{"compound": "Co₄Ni₄AsP₃", "space_group": "No. 107", "method": "PBEsol", "volume [A^3/atom]": 11.1}